GGA-PBEsol gives a (100)-oriented film of MgRuGa (ca. 10 Å thick, in the ordered crystal's own setting, outermost Ga sites occupied by Zn) an electronic DOS in a window of about ±0.2 eV centered on the Fermi energy of 0.690 states/eV per atom.
MVS predicts that a (1 1 0)-oriented surface of tetragonal VPdAu [I4mm] (7.8 Å thick film) (remark: doubtful) has an electronic DOS in a window of about ±0.2 eV centered on the Fermi energy of 0.827 states/eV per atom, a spin polarisation of the electronic states near the Fermi level of 19.84 % and a maximum atom-resolved spin moment of 2.205 μ_B.
GGA-PBEsol gives the (100) surface of GaSb [I-4m2] (8.2 Å film) an electronic DOS in a window of about ±0.2 eV centered on the Fermi energy of 0.395 states/eV per atom.
WC gives the (110) surface of Y2NiP [Amm2] (8.3 Å film) an electronic DOS in a window of about ±0.2 eV centered on the Fermi energy of 0.651 states/eV per atom.
r²SCAN gives orthorhombic FeIrCo4 [Pmmm] (remark: not the ground state) an electronic DOS in a window of about ±0.2 eV centered on the Fermi energy of 0.850 states/eV per atom, a spin polarisation of the electronic states near the Fermi level of -47.18 % and a maximum atom-resolved spin moment of 2.816 μ_B.
HISS predicts that a (1 1 0)-oriented surface of CsCl-type CaPd [Pm-3m] (12.3 Å thick film) (remark: doubtful) has an electronic DOS in a window of about ±0.2 eV centered on the Fermi energy of 0.332 states/eV per atom.
mBEEF gives a (100)-oriented film of PdZrSb2 (ca. 8 Å thick, in the ordered crystal's own setting, outermost Sb sites occupied by Bi) (remark: doubtful) an electronic DOS in a window of about ±0.2 eV centered on the Fermi energy of 0.651 states/eV per atom.
r²SCAN gives a (1 1 0)-oriented surface of cubic PaO2 [Fm-3m] (7.6 Å thick film) an electronic DOS in a window of about ±0.2 eV centered on the Fermi energy of 1.133 states/eV per atom.
DFT-LDA predicts that the (100) surface of rammelsbergite (NiAs2) [Pnnm] (9.5 Å film) has an electronic DOS in a window of about ±0.2 eV centered on the Fermi energy of 0.341 states/eV per atom.
r²SCAN gives a (1 0 0)-oriented surface of tetragonal Sr2Zr2Sb2OF2 [I4/mmm] (6.5 Å thick film) an electronic DOS in a window of about ±0.2 eV centered on the Fermi energy of 0.367 states/eV per atom.
GGA-PBEsol predicts that a (0 1 0)-oriented surface of orthorhombic VNiSi [Pnma] (3.5 Å thick film) has an electronic DOS in a window of about ±0.2 eV centered on the Fermi energy of 0.920 states/eV per atom, a spin polarisation of the electronic states near the Fermi level of -7.26 % and a maximum atom-resolved spin moment of 0.641 μ_B.
HSE predicts that the (110) surface of Sr2Pd3 [Cmce] (7.2 Å film) has an electronic DOS in a window of about ±0.2 eV centered on the Fermi energy of 0.295 states/eV per atom.
r2SCAN+D3(BJ) predicts that a (0 1 0)-oriented surface of monoclinic Ca2Ga3Al [Cm] (6.7 Å thick film) (remark: doubtful) has an electronic DOS in a window of about ±0.2 eV centered on the Fermi energy of 0.486 states/eV per atom.
HSE predicts that a (10-10)-oriented surface of hexagonal La3Rh2In3 [P-62m] (13.2 Å thick film) has an electronic DOS in a window of about ±0.2 eV centered on the Fermi energy of 0.511 states/eV per atom.
OFR2 gives a (10-11)-oriented film of Cr2Rh2C (approximately 9 Å thick, indexed in the unit cell of the ordered structure) (remark: doubtful) an electronic DOS in a window of about ±0.2 eV centered on the Fermi energy of 0.948 states/eV per atom, a spin polarisation of the electronic states near the Fermi level of 8.22 % and a maximum atom-resolved spin moment of 1.932 μ_B.
HISS gives Y6MnSn2 [P-62m] an electronic DOS in a window of about ±0.2 eV centered on the Fermi energy of 0.412 states/eV per atom, a spin polarisation of the electronic states near the Fermi level of -69.78 % and a maximum atom-resolved spin moment of 4.553 μ_B.
vdW-DF2 predicts that trigonal Hf4CN3 [P-3m1] has an electronic DOS in a window of about ±0.2 eV centered on the Fermi energy of 0.248 states/eV per atom.
HSE predicts that a (1 1 0)-oriented surface of tetragonal RuRh2NiAl4 [P4mm] (10.5 Å thick film) has an electronic DOS in a window of about ±0.2 eV centered on the Fermi energy of 0.237 states/eV per atom.
LDA+U predicts that a (0001)-oriented surface of hexagonal PuCl3 [P6_3/m] (8.3 Å thick film) (remark: doubtful) has an electronic DOS in a window of about ±0.2 eV centered on the Fermi energy of 0.614 states/eV per atom and a spin polarisation of the electronic states near the Fermi level of 100 %.
rev-vdW-DF2 gives a (11-20)-oriented surface of hexagonal Ba3SnN [P6_3/mmc] (7.6 Å thick film) an electronic DOS in a window of about ±0.2 eV centered on the Fermi energy of 0.947 states/eV per atom.
HSE gives a (11-20)-oriented surface of rhombohedral Sc4PdZnGa2 [R-3m] (11.7 Å thick film) an electronic DOS in a window of about ±0.2 eV centered on the Fermi energy of 0.450 states/eV per atom.
GGA-PBEsol gives a (0 0 1)-oriented surface of tetragonal NbNi4P2 [P4_2/mnm] (5.3 Å thick film) an electronic DOS in a window of about ±0.2 eV centered on the Fermi energy of 0.886 states/eV per atom.
DFT-LDA predicts that a (0 0 1)-oriented surface of orthorhombic Ca3Ir2Zn3 [Cmcm] (14.8 Å thick film) has an electronic DOS in a window of about ±0.2 eV centered on the Fermi energy of 0.243 states/eV per atom.
r2SCAN+D3(BJ)-ATM gives a (0 1 0)-oriented surface of orthorhombic TaVGe [Pnma] (5.1 Å thick film) an electronic DOS in a window of about ±0.2 eV centered on the Fermi energy of 0.621 states/eV per atom, a spin polarisation of the electronic states near the Fermi level of 31.96 % and a maximum atom-resolved spin moment of 1.943 μ_B.